Computed values

Y5Fe2Cu in I4/mcm was studied in DFT (r2SCAN), where its formation energy equals 0.0 eV per atom.
Within DFT (r2SCAN), Sc4NiAl3 in P4/mmm is found to have a formation energy of -0.5 eV per atom.
Within DFT (r2SCAN), monoclinic Sr<sub>6</sub>Mg<sub>7</sub>H<sub>26</sub> in C2/m is found to have a formation energy of -0.5 eV per atom.
Within DFT (r2SCAN), monoclinic AgPt<sub>2</sub>S<sub>4</sub> in P2/m is found to have a formation energy of -0.4 eV per atom.
cubic HfMn<sub>4</sub>Ga in F-43m was studied in DFT (r2SCAN), where its formation energy equals -0.1 eV per atom.
monoclinic Ag<sub>2</sub>Al in Cm was studied in DFT (r2SCAN), where its formation energy equals 0.0 eV per atom.
Within DFT (r2SCAN), tetragonal GdCoSi<sub>3</sub> in I4mm is found to have a formation energy of -0.6 eV per atom.
Within DFT (r2SCAN), trigonal TiVAs<sub>2</sub> in P-3m1 is found to have a formation energy of -0.9 eV per atom.
cubic copper(III) oxide in Ia-3 was studied in DFT (r2SCAN), where its formation energy equals -0.5 eV per atom.
La4PdPt3 in Pmm2 was studied in DFT (r2SCAN), where its formation energy equals -1.2 eV per atom.
Within DFT (r2SCAN), monoclinic ordered Sr<sub>1.5</sub>Ca<sub>3.5</sub>Pd<sub>2</sub> in C2/m is found to have a formation energy of -0.4 eV per atom.
Within r2SCAN+rVV10, rhombohedral Na<sub>4</sub>HgSb<sub>2</sub> in R-3m is found to have a formation energy of -0.4 eV per atom.
orthorhombic Sc<sub>3</sub>RuC<sub>3</sub> in Cmcm was studied in DFT (r2SCAN), where its formation energy equals -0.5 eV per atom.
tetragonal BaFeNiAs<sub>2</sub> in I-4m2 was studied in DFT (r2SCAN), where its formation energy equals -0.7 eV per atom.
Within r2SCAN+U, monoclinic MnFeSi<sub>2</sub>O<sub>6</sub> in C2/c is found to have a formation energy of -2.6 eV per atom.
triclinic RbTe<sub>2</sub>F<sub>9</sub> in P-1 was studied in r2SCAN+rVV10, where its formation energy equals -2.5 eV per atom.
Within r2SCAN+rVV10, UBr2F in R3m, #160 is found to have a formation energy of -2.5 eV per atom.
Within r2SCAN+rVV10, triclinic C<sub>14</sub>H<sub>18</sub>N<sub>12</sub>O<sub>8</sub>Zn in P-1 is found to have a formation energy of -0.3 eV per atom.
Within DFT (r2SCAN), monoclinic Sr<sub>2</sub>Cu<sub>2</sub>PuS<sub>5</sub> in C2/m is found to have a formation energy of -1.7 eV per atom.
monoclinic Li<sub>4</sub>ScCrO<sub>6</sub> in C2 was studied in r2SCAN+U, where its formation energy equals -2.5 eV per atom.
orthorhombic Ca<sub>11</sub>Zn<sub>4</sub>In<sub>9</sub> in Cmmm was studied in DFT (r2SCAN), where its formation energy equals -0.5 eV per atom.
monoclinic Ta<sub>6</sub>W in C2/m was studied in DFT (r2SCAN), where its formation energy equals 0.0 eV per atom.
cubic Ni<sub>20</sub>Ga<sub>3</sub>B<sub>6</sub> in Fm-3m was studied in DFT (r2SCAN), where its formation energy equals -0.3 eV per atom.
triclinic Pd(NH<sub>3</sub>)<sub>2</sub>(NO<sub>2</sub>)<sub>2</sub> in P-1 was studied in r2SCAN+rVV10, where its formation energy equals -0.4 eV per atom.
monoclinic AuIrBr<sub>4</sub> in C2/c was studied in r2SCAN+rVV10, where its formation energy equals -0.2 eV per atom.
Within DFT (r2SCAN), orthorhombic PdAu<sub>5</sub> in Cmmm is found to have a formation energy of -0.1 eV per atom.
monoclinic La<sub>6</sub>Bi<sub>2</sub>AsTe<sub>3</sub> in C2/m was studied in r2SCAN+rVV10, where its formation energy equals -1.7 eV per atom.
monoclinic RbTl<sub>2</sub>BiF<sub>6</sub> in P2<sub>1</sub>/c was studied in DFT (r2SCAN), where its formation energy equals -2.4 eV per atom.
Within DFT (r2SCAN), SrNi2Zn2 in Fddd is found to have a formation energy of -0.1 eV per atom.
Within r2SCAN+U, monoclinic Ni<sub>5</sub>Te<sub>2</sub>O<sub>12</sub> in C2 is found to have a formation energy of -1.1 eV per atom.
CsFeBP2O8(OH) in P21/c was studied in r2SCAN+U, where its formation energy equals -2.3 eV per atom.
Within DFT (r2SCAN), cubic TaRhGe in F-43m is found to have a formation energy of -0.6 eV per atom.